[DFT-PBEsol] VP2O7 (P21): near-Fermi-level density of states (DOS, window half-width ≈ 0.4 eV) = 0.340 states/eV per atom, spin polarization near the Fermi level = 99.24 %, largest atomic spin magnetic moment = 0.860 Bohr magnetons
[r2SCAN+SOC] Ga8Pt6Si (R-3), neutral Ga monovacancy (11-fold site), 30-atom supercell: near-Fermi-level density of states (DOS, window half-width ≈ 0.4 eV) = 0.225 states/eV per atom